[r2SCAN ΔSCF on r2SCAN+rVV10 geometries] bare AlN(10-10), Ti atom (in Cl3Ti; bonded to 3 Cl, and to 2 N of the surface) of the adsorbed product of the step TiCl4 → TiCl3* + Cl*, coverage 1.08 per nm² (remark: not checked against measurements; the product may have lower forms; less sure, as electrons probably drifted into a level that the hole pulls down; less sure for a transition metal in a compound): Ti 2p3/2 binding energy shift relative to Ti bonded to 4 Cl in gas-phase TiCl₄ = -3.27 eV, final-state component ΔE_final of the Ti 2p3/2 shift from Ti bonded to 4 Cl in TiCl₄ gas = -1.73 eV
[RPBE//rev-vdW-DF2] the reaction CH3CHCH2* → CH3CCH2* + H* on Al-terminated NiAl(100): activation energy from the adsorbed reactant = 1.24 eV, transition-state energy relative to the gas-phase reactant = 0.25 eV
[rev-vdW-DF2] atomic H adsorbed on Si-terminated C54-TiSi2(111) precovered with 13.9 H per nm², surface cell area 1.36 nm² (remark: this method missed its lab check on clean surfaces; the surface itself rearranges; may include a further rebuilding of the surface): formation energy relative to H₂(g) = -0.18 eV, adsorption energy relative to that on the clean surface (positive = destabilized) = 0.08 eV
[optB88-vdW//rev-vdW-DF2] adsorbed cyclo-CH(SiH)CHCHCHCH on the Si-terminated (210) surface of HfSi (indexed with b < c < a) (remark: the same calculation in rev-vdW-DF2 missed its lab check): formation energy E_f with respect to gaseous SiH₄, CH₄ and H₂ = 4.67 eV
[r2SCAN on r2SCAN+rVV10 geometries] uncovered (100) face of Si₀.₅Ge₀.₅, reconstructed into asymmetric dimers with primitive (2×2) periodicity, S atom (bonded to H and C, and to Si of the surface) of intact adsorbed EtSH, surface coverage 0.82 nm⁻² (remark: one random arrangement of the alloy): net Bader charge of the sulfur atom in the ground state = -0.20 e, final-state Bader charge of S, including the core-hole charge = -0.22 e, extra electrons in the adsorbate's Bader volumes with the core hole relative to the ground state (overestimate of charge transfer) = 0.45
[transition-state theory on r2SCAN+rVV10] single Ta adatom on bare CoSi2(111), ending in a Si-Co-Si trilayer (remark: this method missed its lab check on barriers): hopping rate per path in the easiest direction at 25 °C = 4.1e-31 s⁻¹, hopping rate per path in the easiest direction at 100 °C = 1.8e-22 s⁻¹, hopping rate per path in the easiest direction at 250 °C = 1.4e-12 s⁻¹, hopping rate per path in the easiest direction at 400 °C = 4e-07 s⁻¹
[RPBE-D3//r2SCAN+rVV10] H₂/a-HfO₂ (6.7 F nm⁻²), molecular adsorption, coverage 0.84 nm⁻² (remark: not checked against measurements; one small patch, and a learned potential made the glass; the surface is metastable, as it has a lower form): E_ads (negative for stable adsorption) = -0.12 eV
[r2SCAN ΔSCF on r2SCAN+rVV10 geometries] Mo(110) (clean surface), C atom (in C8H21N2Si; bonded to N and 3 C; one of 2 alike) of reacted SiH2(NHtBu)2 (split into C8H21N2Si (on Mo) and H (on Mo)), surface coverage 0.65 nm⁻² (remark: its lab check passed, but had no case like this; other products may be lower): C 1s BE (vs. E_F, one-point calibration to experiment) = 286.33 eV
[ωB97M-V//r2SCAN+rVV10] (10-14) MgCl₂, reaction Mg* + 2 Cl* + 2 Htfac(g) → Mg vacancy + Mg(tfac)2(g) + 2 HCl(g) (tfac = trifluoroacetylacetonate) at a top Mg atom (originally bonded to 5 Cl), 1.56 nm² surface cell (remark: r2SCAN+rVV10 missed its lab check on which materials etch): overall energy of reaction per atom etched = 2.06 eV
[r2SCAN] amorphous In-Zn oxide (In:Zn = 1:3), O atom (bonded to 3 In and 1 Zn; 3.88 Å from the defect) at an O vacancy (charge +2; the missing O was bonded to 1 In and 3 Zn; nearest metals Zn at 2.2 Å, Zn at 2.2 Å, In at 2.6 Å, Zn at 2.6 Å and Zn at 3.5 Å) (remark: such values missed their lab check; a learned potential made the glass): C_Q(¹⁷O) = 1.65 MHz, quadrupolar asymmetry parameter η_Q = 0.11
[PBEsol on HSE06 geometries] SiO₂/Al₀.₂₅Ga₀.₇₅N structure with polar interfaces, N dangling bond (backed by three Ga) with added H (charge +1; spin moment 1 μB; 0.4 Å into the Al0.25Ga0.75N from the interface at the N face (000-1) of Al0.25Ga0.75N; nearest its centre are H at 0.5 Å, N at 0.5 Å and Ga at 2.1 Å) in a stack (remark: atoms' shifts narrowly missed their lab check; one small model of the interface; its carriers may lie in a trap of the stack's own): initial-state ΔBE(N 1s) due to the defect (avg. of 3 atoms, 3.5 Å from defect center) = 0.38 eV, initial-state Ga 2p binding energy shift due to the defect, for a single atom 3.6 Å from the defect centre = 0.33 eV
[DD-RSH-CAM] InAl₃P₄ in P-43m, Y at the In position, ordered alloy: only stable charge state q = 0.00 e
[PBE0-D3(BJ)//ωB97X-D3(BJ)] gaseous Pt(C2Me2)(CO)2, name: (2-butyne)dicarbonylplatinum (remark: not checked against measurements): vertical ionization energy = 8.28 eV, IE_ad = 8.02 eV
[LAK on r2SCAN geometries] indium gallium oxide (amorphous, 3 In per 1 Ga), O atom (bonded to 2 In and 1 Ga; 3.53 Å from the defect) at an O vacancy (charge +2; the missing O was bonded to 4 In; nearest metals In at 2.2 Å, In at 2.4 Å, In at 2.7 Å, In at 2.7 Å and In at 3.3 Å) (remark: such values missed their lab check; a learned potential made the glass; includes a lasting rearrangement of the glass): C_Q(¹⁷O) = 5.41 MHz
[PBEsol] Ta in Im-3m, Nb substituting for Ta at a ⟨100⟩ edge dislocation, ⟨100⟩(011) slip system, dislocation line along ⟨011⟩, one defect every 9.3 Å along the dislocation (remark: the same calculation in r2SCAN missed its lab check): dislocation binding energy E_b (E_b > 0 means attraction) = 0.08 eV
[HISS] sinoite (Si₂N₂O), N-on-O antisite defect, N↑ − N↓ equivalent to 1 μB at q = 0 and 0 μB at q = -1 (remark: this method missed its lab check): (0/−) level relative to the valence band maximum = 2.67 eV, (0/−) level's depth below the conduction band minimum = 4.76 eV
[r2SCAN+rVV10] polar orthorhombic (Pca21) Hf0.5Zr0.5O2 with Al on 6.25% of the cation sites and Ta on 6.25% of the cation sites, clamped to the polar phase's (001) plane at +2% biaxial strain, in its own lowest orientation, one quasi-random Hf14Zr14Al2Ta2O64 cell: volume per cation = 33.81 Å3, mean of the two in-plane normal stresses (positive in tension) = 4.8 GPa
[LC-ωPBE-D3(BJ)/SMD//B3LYP-D4] acid hydrolysis reaction of SiF₃-OSn(OH)₃ with H₃O⁺ (aqueous Si–O cleavage, Sn silicate cluster model), with 3 extra explicit water molecules and 1 M etchant, via an associative route other than the lowest route identified (remark: this method missed its lab check; the metal has fewer neighbors than in many solids, so may react far more easily than its film; the metal may hold too few waters; forms with a further bridge, which can be much lower, were left out): Gibbs free energy of activation ΔG‡ at 25 °C for the greatest climb from the reactants or any previously reached minimum = 39.9 kJ/mol
[HSE06-D3(BJ)//r2SCAN+rVV10] hexacoordinate site on the (01-12) face of GaF₃, reaction Ga* + F* + C2H6(g) → Ga(C2H5)* + HF(g) at a top Ga atom (originally bonded to 6 F), 2.01 nm² surface cell (remark: not checked against measurements; a state may be metastable): ligand uptake energy (negative = exothermic) = 0.70 eV
[HSE06 on r2SCAN geometries] gallium zinc oxide (amorphous, 1 Ga per 5 Zn), Zn atom (bonded to 4 O; 3.45 Å from the defect) at interstitial H (charge -1; as H on metal; nearest metals Zn at 1.6 Å, Zn at 1.7 Å, Ga at 3.3 Å, Zn at 3.4 Å and Zn at 3.5 Å) (remark: such values missed their lab check; a learned potential made the glass; usually not the lowest form at this charge; includes a lasting rearrangement of the glass; the sign means little, as η is near 1): electric quadrupole interaction constant C_Q(⁶⁷Zn) = 22.9 MHz
[HSE06] c-In₂O₃, Ag at the In position, on In bonded to 6 O at 2.19 Å on average, magnetization 1 μB per cell at charge +1 and 0 μB per cell at charge 0, not the lowest-energy form at charge +1 (remark: the host also self-traps holes; such energies were too low in their lab check): E_em for hole capture at q = 0 (vertical, if radiative) = 0.07 eV, E_abs for hole photoemission to the valence band from q = +1 (vertical) = 1.52 eV
[PBEsol on rescaled r2SCAN geometries] CoAl in Pm-3m, decohesion between adjacent (211) planes, separated between two adjacent mixed Co–Al layers, originally 1.15 Å apart (remark: not checked against measurements; alternating moments, which are left out, would lower it): rigid W_sep (both faces together, unrelaxed) = 5.92 J m⁻², rigid-block cohesive strength estimated at the separation of maximum traction in r2SCAN = 36.4 GPa
[r2SCAN+rVV10] a-SiCN:H with 21 at.% H (modeled as Si₄₆N₃₂C₂₆H₂₈), reaction Si-N + HCl → Si-Cl + H-N of one molecule with one Si-N bond, at one 1.73 Å bond picked as typical, with the attacked Si bonded to 2 N and 2 C, and the leaving N to 3 Si at angles of 121° and 122° to the bond, with the molecule beside it, before it reacts (remark: the glass is a bond-switching model): Bader charge on the attacked Si atom = 2.96 e, AIM charge on the departing nitrogen atom = -2.30 e, Bader charge on the Cl atom of the molecule = -0.29 e, net Bader charge on the transferring H = 0.27 e
[ωB97M-V//ωB97X-D3(BJ)] gaseous S(OH)(OtBu), name: (tert-butoxo)(hydroxo)sulfur: E(cation//cation) − E(cation//neutral) = -0.62 eV
[HSE06 on r2SCAN geometries] amorphous phase of In-Ga-Zn-O with 1:3:6 cation stoichiometry, O atom (bonded to 2 Ga and 1 Zn; 2.98 Å from the defect) at an O vacancy holding one H (charge -1; as H on metal; the missing O was bonded to 1 Ga and 3 Zn; nearest metals Zn at 1.5 Å, Ga at 1.7 Å, Zn at 2.0 Å, Zn at 2.3 Å and Ga at 3.5 Å) (remark: such values missed their lab check; a learned potential made the glass; metals trap two of the electrons, and in HSE06 such forms are almost never as stable as charge +1; the sign means little, as η is near 1): C_Q(¹⁷O) = 4.78 MHz
[RPBE on r2SCAN geometries] Ag in Fm-3m, Rh dissolved (remark: the same calculation in r2SCAN missed its lab check on differences between solutes): equilibrium vacancy-mechanism diffusion activation energy Q, measured from its lowest-energy site = 1.84 eV
[r2SCAN] amorphous BN (sp²-bonded) containing one interstitial Sb atom, for q = 0, averaged over cells with only the lowest-energy site of each counted (remark: not checked against measurements; the glass is a bond-switching model; the guest binds to a flaw of the glass in some cells; the glass settled further in some cells): incorporation energy with respect to bulk Sb = 1.05 eV, E_sol (ref. free Sb atom) = -1.49 eV
[HISS] wurtzite GaN, pair made of Fe at the Ga position and a vacancy on the N sublattice, spin magnetic moments of 5 and 4 μB in charge states +3 and +2, respectively, metastable in charge state +2 (remark: such barriers missed their lab check, and real ones can be far lower): Marcus barrier height for electron trapping at the defect with charge +3 = 1.70 eV, E_b,p (classical, CC diagram, q = +2 before capture) = 0.03 eV, activation barrier for capture of a hole at charge +2, Marcus model = 0.05 eV
[RPBE ΔSCF on r2SCAN+rVV10 geometries] bare TiN(100), surface Ti atom (bonded to 5 N, and to N of the adsorbate; 0.1 Å below the adsorbate-free surface's top heavy atom) beside the adsorbed product of the step SiH2(NHtBu)2 → SiH2(NHtBu)* + NHtBu*, coverage 0.86 per nm² (remark: its lab check passed, but had no case like this; the program warned about the relaxation's electronic state; the product may have lower forms): ΔBE(Ti 2p3/2) vs. the substrate peak = -0.02 eV
[r2SCAN+rVV10//rev-vdW-DF2] splitting of adsorbed Ir(acac)(CO)₂ into Ir(CH₃C(O)CC(CH₃)O)(CO)₂* and H* on Ir(111) with a preadsorbed O density of 7.4 per nm², 1.61 nm² cell, acac: acetylacetonate (remark: the same calculation in rev-vdW-DF2 missed its lab check on clean surfaces' barriers; the barrier may be far too high, as the path may not begin at the reactant's lowest pose): activation energy from the adsorbed reactant = 1.53 eV
[ωB97M-V/SMD//B3LYP-D4] second intermediate in the aqueous cleavage of the Si-N bond of Si(OH)F2-NHSiH3 (a cluster model of silicon nitride) by HF2⁻ with NH4⁺, 3 further explicit waters, etchant at 1 mol/L, its parts already together, associative path; at this point: adduct: WBI of the Si–N bond to the leaving group = 0.44, IAO atomic charge at the Si centre = 2.00 e, IAO charge on the leaving N = -0.95 e
[PBEsol ΔSCF on r2SCAN+rVV10 geometries] bare α-Al2O3(1-102), C atom (in C2H5S; bonded to 3 H and C) of reacted EtSH (split into C2H5S (on Al) and H (on O)), coverage 0.82 per nm² (remark: its lab check passed, but had no case like this; other products may be lower): binding energy E_b of the carbon 1s level with respect to the vacuum level of the surface without adsorbates (calibrated to one measured line) = 289.98 eV